{"formula": "Fm-3m CoSi2(111) on P63/mcm Ti5Si3(0001)", "xc": "r2SCAN+rVV10", "separation work [J/m²]": 3.48, "minimum interfacial distance [Å]": 2.32, "Φ(CoSi₂) − Φ(Ti₅Si₃) [eV]": 2.32}
{"formula": "CdSe (10-10) [P6₃mc]/WS₂ (0001) [P6₃/mmc] stack", "xc": "r2SCAN+rVV10", "separation work [J/m²]": 0.25, "minimum interfacial distance [Å]": 3.32, "interface dipole potential [eV]": 0.16}